Calculated properties

We ran r2SCAN meta-GGA on SrB2 [P6/mmm] and found that its magnetization M is 0.00 μ_B/atom. When K3Pb2Sn4H3 [P31m] is calculated with r²SCAN+rVV10, the mean atomic volume is 28.3 Å3/atom. When LiYPd2As2 [P63/mmc] is calculated with r2SCAN meta-GGA, the volumetric mass density is 7.32 g/cm3, the E$_{coh}$ is 4.24 eV/atom and the total density of states (TDOS) at E$_F$ is 0.374 per eV per atom. We ran r2SCAN meta-GGA on CaMoAs$_2$ [P6$_3$/mmc] and found that its magnetization M is 0.00 μ_B/atom. When alarsite (AlAsO$_4$) (gap: G0W0) is calculated with the Bethe-Salpeter equation (on r²SCAN's bands, from G0W0's gap), the computed excitation energy of the lowest bright exciton (using the G0W0 quasiparticle gap) is 7.20 eV. When RbFeH$_3$ [P6$_3$/mmc] is calculated with r2SCAN meta-GGA (remark: the magnetic order is undecided), the max. atomic moment is 2.01 μ_B, the saturation magnetic polarisation J$_s$ is 0.37 T, the spin polarization ratio at the Fermi energy (absolute value) is 52 % and the ferromagnetic stabilization energy relative to the lowest competing magnetic order is 0.0 meV per magnetic atom. When YZnAsO [P4/nmm] is calculated with r2SCAN meta-GGA, the bulk modulus K is 83 GPa. We ran a symmetry test for piezoelectricity on NaAgBr$_2$ [Pmmn] and found that its highest piezoelectric charge constant in shear is 0.0 pC/N. We ran r2SCAN meta-GGA on ScMgIn [P$\bar{6}$2m] and found that its magnetization M is 0.00 μ_B/atom. We ran r2SCAN meta-GGA on LaNi$_4$Si [Cmmm] and found that its volumetric mass density is 7.87 g/cm3, its decomposition energy ΔE$_d$ (compound minus competing phases) is -15 meV per atom, its E$_{coh}$ is 5.04 eV/atom and its total density of states (TDOS) at E$_F$ is 0.64 per eV per atom. We ran HSE06 hybrid DFT on Cs3InGa2S6 [C2/c] and found that its computed VBM–CBM gap is 4.03 eV. When BaHg$_2$Tl$_2$ [I4/mmm] is calculated with r2SCAN meta-GGA, the volumetric mass density is 10.14 g/cm3, the decomposition energy ΔE$_d$ (compound minus competing phases) is 11 meV per atom, the E$_{coh}$ is 1.81 eV/atom and the total density of states (TDOS) at E$_F$ is 0.52 per eV per atom. When Na$_3$Cu$_3$O$_2$Te [R$\bar{3}$m] is calculated with r2SCAN meta-GGA, the computed VBM–CBM gap is 0.29 eV. When Pd$_3$Pb [I4/mmm] is calculated with isotropic Eliashberg theory in r²SCAN, the T$_c$ (iso. Eliashberg, r2SCAN) is 0.0 K. We ran r2SCAN meta-GGA on TiPN$_3$ [Pc] and found that its mean atomic volume is 13.0 Å3/atom. When LiGaGe6Te2 [P3m1] is calculated with HSE06 hybrid DFT, the computed VBM–CBM gap is 0.00 eV. We ran r2SCAN meta-GGA on NaOs$_3$O$_9$ [P4/mmm] and found that its E$_{form}$ is -1.19 eV/atom. When CsGaH$_4$ [F$\bar{4}$3m] is calculated with HSE06 hybrid DFT, the computed VBM–CBM gap is 5.84 eV. When SnSb$_2$Br$_2$ [R$\bar{3}$m] (start: r²SCAN) is calculated with G0W0@r²SCAN, the smallest direct quasiparticle gap from G0W0 on top of r2SCAN is 1.04 eV and the energy of the minimum direct gap above E$_g$ in r²SCAN-based G₀W₀ is 0.00 eV. We ran r²SCAN+rVV10 on K2WS4 [Pnma] and found that its E$_{form}$ is -1.14 eV/atom. When CsSbS$_2$ [C2/c] (gap: HSE06, wavelength: 589, thickness: 500) is calculated with r²SCAN+rVV10, the computed Kane energy parameter of the lowest vertical band-to-band transition is 0.00 eV. In experiments on Tl3TaS4 (I-43m), the optical gap is 2.6 eV (optical transmittance edge). We ran HSE06 hybrid DFT on Tl3TaS4 [I-43m] and found that its computed minimum direct band gap is 3.42 eV and its volumetric mass density is 6.45 g/cm3. When AgSnSb3Te3 [R3m] is calculated with r²SCAN+rVV10, the mean atomic volume is 28.9 Å3/atom. We ran r²SCAN+rVV10 on AcBiBr [Cmcm] and found that its magnetization M is 0.00 μ_B/atom. We ran r2SCAN meta-GGA on Bi$_2$SeS$_2$ [P$\bar{3}$m1] and found that its optical dielectric constant is 11.33, its frequency of the lowest-lying optic mode at the zone centre is 41 1/cm, its highest optical phonon frequency for q → 0 including the nonanalytic term is 256 1/cm and its mean infrared-active phonon frequency is 78 1/cm. We ran r²SCAN+rVV10 on LuTe$_3$ [P2$_1$/m] and found that its magnetization M is 0.00 μ_B/atom. Experiment gives CaCO3 (trigonal, R-3c) a formation enthalpy of -1207 kJ/mol, or -2.502 eV/atom. When CaCO3 [P21] is calculated with r2SCAN meta-GGA, the E$_{form}$ is -2.42 eV/atom. We ran DFT (PBE) on CaSn$_2$Bi [P4/mmm] and found that its E$_{form}$ is -0.38 eV/atom. We ran r2SCAN meta-GGA on TbZnAsO [P4/nmm] and found that its E$_{form}$ is -2.06 eV/atom. When LiGaAl [Cmmm] is calculated with isotropic Eliashberg theory in PBEsol, the superconducting transition temperature from isotropic Eliashberg theory is 1.4 K. We ran r2SCAN meta-GGA on LiSrIrH$_6$ [F$\bar{4}$3m] and found that its mean atomic volume is 10.9 Å3/atom. When LaHgI$_3$Br$_2$ [Pm] is calculated with r²SCAN+rVV10 (remark: or more), the m$_h$* along the heaviest direction is 50 m0.